* Cu2SnTe3(010) (Imm2) on top of InGaZnO4(11-20) (R3m): r²SCAN+rVV10 with HSE06 band edges (remark: this method failed a lab check: a barrier's change between two metals on one substrate) electron barrier 0.374 eV, hole barrier 2.61 eV
* Pd(100) (Fm-3m) on top of MgSe2(100) (Pa-3): r²SCAN+rVV10 with HSE06 band edges (remark: this method failed a lab check: a barrier's change between two metals on one substrate) electron barrier 1.74 eV, hole barrier 0.921 eV
* RuO2(101) (P42/mnm) on top of MgF2(101) (P42/mnm), fit 2: r²SCAN+rVV10 with HSE06 band edges (remark: this method failed a lab check: a barrier's change between two metals on one substrate) electron barrier 4.72 eV, hole barrier 4.91 eV
* W5Si3(110) (I4/mcm) on top of TiO2(100) (P42/mnm): r²SCAN+rVV10 with HSE06 band edges (remark: this method failed a lab check: a barrier's change between two metals on one substrate) electron barrier 0.452 eV, hole barrier 2.92 eV
* Hf2Si on Si(110): r²SCAN with HSE06 band edges electron barrier 0.359 eV, hole barrier 0.760 eV
* Fm-3m Co2FeGa(110) on P21/c Ba3As14(010): r²SCAN+rVV10 with HSE06 band edges (remark: this method failed a lab check: a barrier's change between two metals on one substrate) electron barrier 0.868 eV, hole barrier 0.891 eV
* Fm-3m TiN(100) on Pm-3m PbTiO3(100): r²SCAN+rVV10 with HSE06 band edges (remark: this method failed a lab check: a barrier's change between two metals on one substrate) electron barrier 0.195 eV, hole barrier 2.51 eV
* Mo(110) (Im-3m) on top of CoF2(110) (P42/mnm), fit 4: r²SCAN+rVV10 with HSE06 band edges (remark: this method failed a lab check: a barrier's change between two metals on one substrate) electron barrier 2.75 eV, hole barrier 2.22 eV
* Pm-3m TiIr3(100) on I4/mmm PbF4(001): r²SCAN+rVV10 with HSE06 band edges (remark: this method failed a lab check: a barrier's change between two metals on one substrate) electron barrier 0.0173 eV, hole barrier 3.74 eV
* Fm-3m Pb(110) on Ama2 Sr2GeSe4(010), fit 3: r²SCAN+rVV10 with HSE06 band edges (remark: this method failed a lab check: a barrier's change between two metals on one substrate) electron barrier 0.898 eV, hole barrier 1.73 eV
* Al(110) (Fm-3m) on top of LaCuOSe(102) (P4/nmm), fit 3: r²SCAN+rVV10 with HSE06 band edges (remark: this method failed a lab check: a barrier's change between two metals on one substrate) electron barrier 1.24 eV, hole barrier 1.38 eV
* single-layer GeSe/NbC(100): r²SCAN+rVV10 with HSE06 band edges (remark: this method failed a lab check: a barrier's change between two contacts, against spectra) electron barrier 0.523 eV, hole barrier 1.35 eV
* TaC(100) (Fm-3m) on top of AlInN2(010) (Pmc21) [wurtzite (10-10)]: r²SCAN+rVV10 with HSE06 band edges (remark: this method failed a lab check: a barrier's change between two metals on one substrate) electron barrier 0.529 eV, hole barrier 1.99 eV
* Al(100) (Fm-3m) on top of WO3(001) (P4/nmm): r²SCAN+rVV10 with HSE06 band edges (remark: this method failed a lab check: a barrier's change between two metals on one substrate) electron barrier -0.856 eV, hole barrier 2.52 eV
* NbRh3(110) (Pm-3m) on top of Y2O3(110) (Ia-3): r²SCAN+rVV10 with HSE06 band edges (remark: this method failed a lab check: a barrier's change between two metals on one substrate) electron barrier 1.55 eV, hole barrier 4.13 eV
* single-layer SnSe2/Pt(100): r²SCAN+rVV10 with HSE06 band edges (remark: the sheet didn't stay whole; this method failed a lab check: a barrier's change between two contacts, against spectra) electron barrier 0.205 eV, hole barrier 1.23 eV